Ir2Zn2In (I4/mmm) was studied in r²SCAN, where its formation energy from the elements equals -0.23 eV per atom. Hf5Sn2Te3Se9 (Cm) was studied in HSE, where its calculated direct gap E_g^dir equals 0.98 eV. orthorhombic Ge1 Hg2 O4 (Fddd, #70) was studied in HSE, where its calculated band-gap energy equals 2.29 eV. tetragonal Nd3 Os2 P6 Ru4 (I4/mmm, #139) was studied in r²SCAN, where its rigidity modulus equals 77 GPa and its elastic modulus (E) equals 199 GPa.